First-principles data

PBEsol run on TaNbRu2Sb2 [#115] finished: bulk modulus = 190 GPa
PET-OMAD-S (machine-learned potential) run on Mo, at 7.5 gigapascals finished: bulk modulus = 288 GPa [observed: Mo (bcc, Im-3m) at ambient pressure: bulk modulus 261 GPa]
PBEsol run on Al3PSb2 [#156] finished: bulk modulus = 61 GPa
PBEsol run on BeZn2Cu3 [#164] finished: bulk modulus = 143 GPa
PBEsol run on GaP, -2.4% equibiaxial strain in (001) finished: bulk modulus = 96 GPa [observed: unstrained GaP (zincblende, F-43m): bulk modulus 88.7 GPa]
SevenNet-0 (machine-learned potential) run on RuAgPt2 [#156] finished: bulk modulus = 204 GPa
r2SCAN run on Ti2InB [#194] finished: bulk modulus = 111 GPa
PET-OMAD-S (machine-learned potential) run on LaIn3 [Pm-3m] finished: bulk modulus = 58 GPa